Calculated properties

La₆CN₂O₃ in C2/m, neutral vacant La site (Va(La)) (next to 2 C, 1 N and 3 O), 36-site supercell / r2SCAN+D3(BJ) / electronic density of states near the Fermi level (within about 0.4 eV) 0.204 states/eV per atom
WMo2Al in P42/mmc / PBEsol / electronic density of states near the Fermi level (within about 0.4 eV) 0.420 states/eV per atom
TaMo₂ in I4/mmm / r²SCAN / electronic density of states near the Fermi level (within about 0.4 eV) 0.445 states/eV per atom
La2AgSi3 in P-6m2, neutral O interstitial, 24-atom cell / r²SCAN / electronic density of states near the Fermi level (within about 0.4 eV) 0.446 states/eV per atom
HfTaNbN₃ in P3m1, neutral vacant Ta site (Va(Ta)) (site 2 of 2), 48-site supercell / HSEsol / electronic density of states near the Fermi level (within about 0.4 eV) 0.211 states/eV per atom
Sr₂ZnGa₄Ge₃ in P4̄m2, neutral vacant Ge site (Va(Ge)) (4-fold site), 40-site supercell / r²SCAN / electronic density of states near the Fermi level (within about 0.4 eV) 0.272 states/eV per atom
Ti₂CoCu in Fm3̄m, substitutional Cd impurity at the Cu site (Cd(Cu)), substitution level 1/8 / PBEsol / electronic density of states near the Fermi level (within about 0.4 eV) 1.206 states/eV per atom
Mn₁₀Ge₃Si₃ in P6̄2m / HSE06 / electronic density of states near the Fermi level (within about 0.4 eV) 0.332 states/eV per atom / spin polarization near E_F -38.38 % / maximum site-projected spin moment 3.722 Bohr magnetons
TiSnNbS₆ in Cm / v2-sregTM / electronic density of states near the Fermi level (within about 0.4 eV) 0.360 states/eV per atom
La₂Pd₂SiGe₃ in Amm2 / SCAN+rVV10 / electronic density of states near the Fermi level (within about 0.4 eV) 0.401 states/eV per atom
Ca₂RhIn₃ in R3̄m, substitutional Zr impurity at the Ca site (Zr(Ca)), substitution level 1/8 / vdW-DF-C09 / electronic density of states near the Fermi level (within about 0.4 eV) 0.584 states/eV per atom
Ti₂Ir₉Co in P4/mmm, substitutional Au impurity at the Ir site (Au(Ir)) (site 1 of 4), substitution level 1/36 / PBEsol (remark: not the ground state) / electronic density of states near the Fermi level (within about 0.4 eV) 0.854 states/eV per atom / spin polarization near E_F -0.71 % / M_tot per cell 7.913 Bohr magnetons / maximum site-projected spin moment 1.435 Bohr magnetons
fluorite-type vanadium dihydride / WC / electronic density of states near the Fermi level (within about 0.4 eV) 0.510 states/eV per atom
AgCu2 in Fd-3m, Au substituting for Ag, 1 in 8 / rMS-RPBEl / electronic density of states near the Fermi level (within about 0.4 eV) 0.316 states/eV per atom
TiTaCo₃Cu in R3m / optB88-vdW / electronic density of states near the Fermi level (within about 0.4 eV) 1.339 states/eV per atom
Hf₃Ti₃Mo₂N₈ in P2/m / SOGGA / electronic density of states near the Fermi level (within about 0.4 eV) 0.466 states/eV per atom
Sc₅SeS₄ in R3̄m, substitutional Br impurity at the Se site (Br(Se)), substitution level 1/4 / HSEsol / electronic density of states near the Fermi level (within about 0.4 eV) 0.426 states/eV per atom
NbNi₂Al in P4/mmm, substitutional Au impurity at the Ni site (Au(Ni)), x_Au = 12.5% / HSE06 / electronic density of states near the Fermi level (within about 0.4 eV) 0.505 states/eV per atom
infinite-layer CaCuO₂, substitutional Si impurity at the Cu site (Si(Cu)), substitution level 1/8 / r2SCAN+SOC / electronic density of states near the Fermi level (within about 0.4 eV) 0.205 states/eV per atom
Mg₃Rh₃In in R3̄m, substitutional Co impurity at the Rh site (Co(Rh)), x_Co = 16.7% / LAK / electronic density of states near the Fermi level (within about 0.4 eV) 0.436 states/eV per atom
CaMgGa₂ in P4/mmm, substitutional Sn impurity at the Ga site (Sn(Ga)), substitution level 1/16 / HSE06 / electronic density of states near the Fermi level (within about 0.4 eV) 0.298 states/eV per atom
gold in R3̄m, neutral lattice vacancy (Va(Au)), 27-site supercell / r2SCAN+D3(BJ) (remark: doubtful) / electronic density of states near the Fermi level (within about 0.4 eV) 0.244 states/eV per atom
YAl₄Sn in F4̄3m, neutral vacant Sn site (Va(Sn)), 48-site supercell / optB88-vdW / electronic density of states near the Fermi level (within about 0.4 eV) 0.608 states/eV per atom
TiVInC in P3̄m1, neutral vacant Ti site (Va(Ti)), 32-site supercell / v2-sregTM / electronic density of states near the Fermi level (within about 0.4 eV) 0.634 states/eV per atom
Ag₃Al₅ in P1 / r2SCAN-L / electronic density of states near the Fermi level (within about 0.4 eV) 0.286 states/eV per atom
L10 FeNi in P4/mmm / LDA / electronic density of states near the Fermi level (within about 0.4 eV) 0.986 states/eV per atom / spin polarization near E_F -2.61 % / maximum site-projected spin moment 2.321 Bohr magnetons [experiment: Fe0.5Ni0.5 (alloy, Fm-3m): ordered moment 2.6 μB (for Fe, neutron diffraction and magnetometry)]
ZrTiCu₂Si₄ in P4mm, neutral Si on the Cu site (Si(Cu)), 32-site supercell / r2SCAN+SOC / electronic density of states near the Fermi level (within about 0.4 eV) 0.246 states/eV per atom
Heusler FeCo₂Ga, substitutional Ge impurity at the Fe site (Ge(Fe)), substitution level 1/8 / PBEsol / electronic density of states near the Fermi level (within about 0.4 eV) 0.494 states/eV per atom / spin polarization near E_F -5.07 % / M_tot per cell 36.05 Bohr magnetons / maximum site-projected spin moment 2.784 Bohr magnetons
LaZnSi in Cmcm / MGGAC / electronic density of states near the Fermi level (within about 0.4 eV) 0.563 states/eV per atom
YRh₅SnP₂ in P4/mmm / HSE06 / electronic density of states near the Fermi level (within about 0.4 eV) 0.238 states/eV per atom
TaMoN in P4/nmm, substitutional Pt impurity at the Mo site (Pt(Mo)), substitution level 1/8 / r²SCAN / electronic density of states near the Fermi level (within about 0.4 eV) 0.346 states/eV per atom
Au₆Cu₅ in Immm, substitutional Zn impurity at the Au site (Zn(Au)) (next to 5 Au and 6 Cu), substitution level 1/18 / HSE06 / electronic density of states near the Fermi level (within about 0.4 eV) 0.227 states/eV per atom